{"formula": "TbCoC₂", "sg": "Amm2", "xc": "r2SCAN meta-GGA", "density ρ [g/cm³]": 8.37, "E_compound − E_competing phases [meV per atom]": 9, "N(E_F) [per eV per atom]": 0.34}
{"formula": "Ba4Nb2O9", "sg": "P321", "xc": "r2SCAN meta-GGA", "density ρ [g/cm³]": 5.64, "E_compound − E_competing phases [meV per atom]": -29, "cohesive energy per atom [eV per atom]": 6.26}
{"formula": "Cu₂CdGeTe₄", "sg": "I4̄2m", "xc": "r2SCAN meta-GGA", "density ρ [g/cm³]": 5.97, "E_compound − E_competing phases [meV per atom]": 12, "cohesive energy per atom [eV per atom]": 2.96, "experiment": "density 6.05 g/cm³ (tetragonal)"}
{"formula": "Er₂PdAl₃", "sg": "P6₃/mmc", "xc": "r2SCAN meta-GGA", "density ρ [g/cm³]": 7.60, "E_compound − E_competing phases [meV per atom]": 25, "N(E_F) [per eV per atom]": 0.59}
{"formula": "alpha-Al", "xc": "r2SCAN meta-GGA", "density ρ [g/cm³]": 2.80, "E_compound − E_competing phases [meV per atom]": 0, "N(E_F) [per eV per atom]": 0.37, "experiment": "density 2.7 g/cm³ (fcc)"}
{"formula": "LaAsO3", "sg": "P21/m", "xc": "r2SCAN meta-GGA", "density ρ [g/cm³]": 6.13, "E_compound − E_competing phases [meV per atom]": -34, "cohesive energy per atom [eV per atom]": 5.73}
{"formula": "Os₂NbGa", "sg": "Fm3̄m", "xc": "r2SCAN meta-GGA", "density ρ [g/cm³]": 15.10, "E_compound − E_competing phases [meV per atom]": -46, "cohesive energy per atom [eV per atom]": 6.64, "N(E_F) [per eV per atom]": 0.07}
{"formula": "In₃₁TiTe₁₆S₃₂", "sg": "P1", "xc": "r2SCAN+rVV10", "density ρ [g/cm³]": 4.49, "E_compound − E_competing phases [meV per atom]": 55, "cohesive energy per atom [eV per atom]": 3.45, "N(E_F) [per eV per atom]": 0.00}
{"formula": "Y₃AlN", "sg": "Pm3̄m", "xc": "r2SCAN meta-GGA", "density ρ [g/cm³]": 4.71, "E_compound − E_competing phases [meV per atom]": -74, "cohesive energy per atom [eV per atom]": 5.21, "N(E_F) [per eV per atom]": 0.40}
{"formula": "Ti₂TaSi₂", "sg": "P4/mbm", "xc": "r2SCAN meta-GGA", "density ρ [g/cm³]": 7.27, "E_compound − E_competing phases [meV per atom]": -6, "cohesive energy per atom [eV per atom]": 6.12, "N(E_F) [per eV per atom]": 0.41}
{"formula": "Ca₂Pt₇AlAs₃", "sg": "I4̄m2", "xc": "r2SCAN meta-GGA", "density ρ [g/cm³]": 12.10, "cohesive energy per atom [eV per atom]": 5.17, "N(E_F) [per eV per atom]": 0.31}
{"formula": "Y₄IrSi₃", "sg": "Pmm2", "xc": "r2SCAN meta-GGA", "density ρ [g/cm³]": 5.99, "E_compound − E_competing phases [meV per atom]": 43, "cohesive energy per atom [eV per atom]": 5.60, "N(E_F) [per eV per atom]": 0.61}
{"formula": "RbHfF₅", "sg": "Cmce", "xc": "r2SCAN meta-GGA", "density ρ [g/cm³]": 5.73, "E_compound − E_competing phases [meV per atom]": -25, "cohesive energy per atom [eV per atom]": 5.51}
{"formula": "Sc₅Sb₂", "sg": "Cmcm", "xc": "r2SCAN+rVV10", "density ρ [g/cm³]": 4.79, "E_compound − E_competing phases [meV per atom]": 22, "cohesive energy per atom [eV per atom]": 4.57, "N(E_F) [per eV per atom]": 0.89}
{"formula": "GaTaO4", "sg": "Pnc2", "xc": "r2SCAN meta-GGA", "density ρ [g/cm³]": 8.19, "E_compound − E_competing phases [meV per atom]": 27, "cohesive energy per atom [eV per atom]": 6.35}
{"formula": "Dy₂AuZn₁₆", "sg": "R3m", "xc": "r2SCAN meta-GGA", "density ρ [g/cm³]": 8.82, "E_compound − E_competing phases [meV per atom]": -3, "N(E_F) [per eV per atom]": 0.26}
{"formula": "Ca₂ZnN₂", "sg": "I4/mmm", "xc": "r2SCAN meta-GGA", "density ρ [g/cm³]": 3.62, "E_compound − E_competing phases [meV per atom]": -118, "cohesive energy per atom [eV per atom]": 3.91}
{"formula": "Ag8Pt(BC4N4)7(CN)4", "sg": "P1", "xc": "r2SCAN meta-GGA", "density ρ [g/cm³]": 2.29, "E_compound − E_competing phases [meV per atom]": 588, "cohesive energy per atom [eV per atom]": 5.52}
{"formula": "ZnCoFe₄O₈", "sg": "R3m", "xc": "r2SCAN+U", "density ρ [g/cm³]": 5.28, "E_compound − E_competing phases [meV per atom]": 10}
{"formula": "Ba₆SrHf(BO₃)₆", "sg": "R3̄", "xc": "r2SCAN meta-GGA", "density ρ [g/cm³]": 5.13, "E_compound − E_competing phases [meV per atom]": -7, "cohesive energy per atom [eV per atom]": 6.51}
{"formula": "Ti11IrB24", "sg": "R-3m", "xc": "r2SCAN meta-GGA", "density ρ [g/cm³]": 5.28, "E_compound − E_competing phases [meV per atom]": 66, "cohesive energy per atom [eV per atom]": 6.73, "N(E_F) [per eV per atom]": 0.21}
{"formula": "Ag₈Mg₃Ga₄MoF₂₈", "sg": "Pm", "xc": "r2SCAN meta-GGA", "density ρ [g/cm³]": 5.33, "E_compound − E_competing phases [meV per atom]": 65, "cohesive energy per atom [eV per atom]": 4.02}
{"formula": "BiAuO₂", "sg": "C2/c", "xc": "r2SCAN meta-GGA", "density ρ [g/cm³]": 9.44, "E_compound − E_competing phases [meV per atom]": 112, "cohesive energy per atom [eV per atom]": 3.60}
{"formula": "Cs₂PbNb₆Cl₁₈", "sg": "R3̄", "xc": "r2SCAN+rVV10", "density ρ [g/cm³]": 4.11, "E_compound − E_competing phases [meV per atom]": -23, "cohesive energy per atom [eV per atom]": 4.30}
{"formula": "BaPbP", "sg": "P4/nmm", "xc": "r2SCAN meta-GGA", "density ρ [g/cm³]": 6.12, "E_compound − E_competing phases [meV per atom]": 4, "cohesive energy per atom [eV per atom]": 3.60, "N(E_F) [per eV per atom]": 0.35}
{"formula": "Nb₃Co₃C", "sg": "Fd3̄m", "xc": "GGA-PBEsol", "density ρ [g/cm³]": 8.85, "E_compound − E_competing phases [meV per atom]": 31, "N(E_F) [per eV per atom]": 0.86}
{"formula": "Ti5C3Se2", "sg": "R-3m", "xc": "r2SCAN meta-GGA", "density ρ [g/cm³]": 5.65, "cohesive energy per atom [eV per atom]": 6.30, "N(E_F) [per eV per atom]": 0.252}
{"formula": "Bi₂GeTe₄", "sg": "R3̄m", "xc": "r2SCAN+rVV10", "density ρ [g/cm³]": 7.31, "E_compound − E_competing phases [meV per atom]": 22, "cohesive energy per atom [eV per atom]": 2.93, "experiment": "density 7.54 g/cm³ (hexagonal)"}
{"formula": "AcNi₂", "sg": "P6/mmm", "xc": "r2SCAN meta-GGA", "density ρ [g/cm³]": 9.25, "E_compound − E_competing phases [meV per atom]": -11, "cohesive energy per atom [eV per atom]": 4.49, "N(E_F) [per eV per atom]": 0.37}
{"formula": "CsC2N3", "sg": "P63/m", "xc": "r2SCAN meta-GGA", "density ρ [g/cm³]": 2.43, "cohesive energy per atom [eV per atom]": 5.28}
{"formula": "chalcopyrite LiGaSe₂", "xc": "r2SCAN+rVV10", "density ρ [g/cm³]": 4.24, "cohesive energy per atom [eV per atom]": 3.56, "experiment": "LiGaSe2 (Pna21): density 4.24 g/cm³ (single crystal, calculated from X-ray cell)"}
{"formula": "ScZr₂Sb", "sg": "Cmcm", "xc": "r2SCAN meta-GGA", "density ρ [g/cm³]": 6.17, "E_compound − E_competing phases [meV per atom]": 0, "cohesive energy per atom [eV per atom]": 5.11, "N(E_F) [per eV per atom]": 0.89}